BaPt2GeSb [P21/m] by r²SCAN -> shortest Pt–Ge distance 2.56 Å, shortest Pt–Sb distance 2.68 Å, shortest Ba–Pt distance 3.34 Å
Ba₈PN₂ [C2/m, #12] by r2SCAN+rVV10 -> shortest Ba–N distance 2.44 Å, shortest Ba–P distance 3.13 Å
NbS2 [R3m] by r2SCAN+rVV10 -> shortest Nb–S distance 2.47 Å
Ca₂Rh₃Si [R3̄m, #166] by r²SCAN -> shortest Rh–Si distance 2.51 Å, shortest Ca–Rh distance 2.87 Å
Ba2AmRuO6 [Fm-3m] by r²SCAN -> shortest Ru–O distance 1.98 Å, shortest Am–O distance 2.23 Å, shortest Ba–O distance 2.98 Å
WMoTe₂Se₂ [P3m1, #156] by r2SCAN+rVV10 -> shortest Mo–Se distance 2.54 Å, shortest W–Se distance 2.55 Å, shortest Mo–Te distance 2.71 Å, shortest W–Te distance 2.71 Å
Hf₂Nb₂Al₃ [P6/mmm, #191] by r²SCAN -> distance between nearest niobium atoms 2.42 Å, distance between nearest aluminum atoms 2.63 Å, shortest Hf–Al distance 3.01 Å
Hf₂ZrFe₄Si₄ [Immm, #71] by r²SCAN -> shortest Fe–Si distance 2.35 Å, shortest Hf–Si distance 2.74 Å, shortest Zr–Si distance 2.78 Å
GaCl₄ [C2/m, #12] by r2SCAN+rVV10 -> distance between nearest chlorine atoms 2.01 Å, shortest Ga–Cl distance 2.11 Å
SrHoIO₆ [P3̄1c, #163] by r²SCAN -> shortest I–O distance 1.88 Å, shortest Ho–O distance 2.25 Å, shortest Sr–O distance 2.55 Å
Li₂Ac₃Tl₄ [C2/m, #12] by r²SCAN -> shortest Li–Tl distance 2.86 Å, shortest Ac–Tl distance 3.45 Å
Cs₂LiPdF₆ [C2/m, #12] by r²SCAN -> shortest Pd–F distance 1.93 Å, shortest Li–F distance 2.01 Å, shortest Cs–F distance 3.11 Å